CH4 adsorbed on fluorinated rutile SnO2(110), with 4.7 terminal F and 4.7 bridging F per nm² (coverage 0.78 per nm², intact) was studied in HSE06-D3//r²SCAN+rVV10 (remark: not checked against measurements; depends on the slab's thickness), where its adsorption energy (negative if bound) equals -0.17 eV.
an isolated system of one neutral neon atom and one neutral zinc atom (lowest electronic state found, head-on collision, by centre-of-mass energy) was studied in scalar-relativistic LDA (remark: not checked against measurements), where its distance of closest approach at 1 eV equals 1.893 Å, its distance of closest approach at 3 eV equals 1.601 Å, its distance of closest approach at 10 eV equals 1.316 Å, its distance of closest approach at 30 eV equals 1.087 Å, its distance of closest approach at 100 eV equals 0.847 Å and its distance of closest approach at 300 eV equals 0.621 Å.
An In atom (bonded to 5 O; 2.97 Å from the defect) at an O vacancy holding one H (charge +1; as H on metal; the missing O was bonded to 1 In and 2 Ga; nearest metals Ga at 2.1 Å, Ga at 2.5 Å, In at 3.1 Å, Ga at 3.2 Å and Ga at 3.6 Å) in a-In-Ga-O (cation ratio In:Ga = 2:1) was studied in r2SCAN (remark: such values missed their lab check, which had only other elements; a learned potential made the glass), where its ¹¹⁵In quadrupole coupling C_Q (eQV_zz/h) equals 264 MHz and its EFG asymmetry parameter η equals 0.37.
An O atom (bonded to 3 In and 1 Zn; to 2 In and 1 Zn without the defect; 3.58 Å from the defect) at interstitial H (charge -1; as a hydroxyl; nearest metals Zn at 2.5 Å, Zn at 2.5 Å, In at 2.6 Å, In at 2.9 Å and In at 3.0 Å) in amorphous In-Ga-Zn oxide (In:Ga:Zn = 4:2:3) was studied in HSE06 on r²SCAN geometries (remark: such values missed their lab check; a learned potential made the glass; it may ionize in a larger cell; metals trap two of the electrons, and in HSE06 such forms are almost never as stable as charge +1), where its ¹⁷O quadrupole coupling C_Q (eQV_zz/h) equals 2.43 MHz.